First-principles data

Formula; Space group; System; Theory; Remark; Substitution energy [eV]
Ba3Mg2Al7; R-3m, #166; Si incorporated on the Al sublattice (Si_Al) (6-fold site), site fraction 1/28; DFT-PBEsol; doubtful; -0.11
gamma-CuMoO4; P-1; F substituting for O (site 6 of 12), 1 in 24; SOGGA; doubtful: it includes the strain energy of another functional's geometry; -1.08
RuCu3Al8; Pm-3m, #221; Cd incorporated on the Al sublattice (Cd_Al), site fraction 1/32; DFT-HSE06; -; 1.03
Cu2ZnSnS4; I-4; Lu substituting for Sn, 1 in 4; AM05; -; -2.79
W3S4Te2; Cm; V substituting for W (next to 5 S and 1 Te), 1 in 9; r2SCAN+D3(BJ)-ATM; -; -0.42
hafnium lead carbide (Hf2PbC); P6_3/mmc, #194; Si incorporated on the C sublattice (Si_C), site fraction 1/8; TM; doubtful: it includes the strain energy of another functional's geometry; 2.52
Mg2Ta2Ir3; R-3m; Pt substituting for Ir (11-fold site), 1 in 12; r2SCAN-L; doubtful: it includes the strain energy of another functional's geometry; 0.04
Zr2Rh2Ag; P4/mbm; Ti substituting for Zr, 1 in 12; r2SCAN+SOC; doubtful: it includes the strain energy of another functional's geometry; 0.33
indium niobate (InNbO4); P2/c, #13; Sr incorporated on the Nb sublattice (Sr_Nb), site fraction 1/4; AM05; doubtful: it includes the strain energy of another functional's geometry; 8.16
InAl5P4Sb2; P3m1, #156; Ge incorporated on the Sb sublattice (Ge_Sb) (next to 1 Al and 3 In), site fraction 1/6; MS-B86bl; doubtful: it includes the strain energy of another functional's geometry; -0.27
TaCoNiSi3; R3m, #160; Al incorporated on the Si sublattice (Al_Si) (next to 3 Co and 1 Ni), site fraction 1/12; DFT-PBEsol; -; 0.65
Cd3HgZn2Te6; Pm, #6; Cl incorporated on the Te sublattice (Cl_Te) (next to 1 Cd and 3 Zn), site fraction 1/12; DFT-r2SCAN; -; 0.60